Calculated properties

According to r2SCAN+rVV10, LaOBr(001) [P4/nmm] on top of TiC(100) [Fm-3m] (remark: this method missed its lab check) has an out-of-plane electronic dielectric constant of the film of 4.27.
At the r2SCAN+rVV10 level, I41/amd ZrSiO4(110) on Im-3m W(110) (remark: this method missed its lab check) shows an out-of-plane electronic dielectric constant of the film of 3.83.
According to r2SCAN+rVV10, GeO2(10-10) [P3_121] on top of monolayer WS2 (remark: this method missed its lab check) has an out-of-plane electronic dielectric constant of the film of 2.99.
At the r2SCAN+rVV10 level, LaOBr(001) [P4/nmm] on top of W(100) [Im-3m] (remark: this method missed its lab check) shows an out-of-plane electronic dielectric constant of the film of 4.27.